First-principles data

r2SCAN + one-dimensional multiphonon theory with HSE06 coupling gives the H-Ti pair (H<sub>i</sub>–Ti<sub>Si</sub>) in 4H-silicon carbide in No. 186 (k configuration on the Si sublattice, M(q = +1) = 0 μ_B, M(q = 0) = 1 μ_B) (remark: one charge is never the lowest (negative U); one vibration describes it poorly; the carrier changes its orbital on the way; such values missed their lab check badly, and real capture can be far faster) a direct multiphonon-emission cross section for valence-band hole capture at 300 K, q = 0 of 5.9e-24 cm².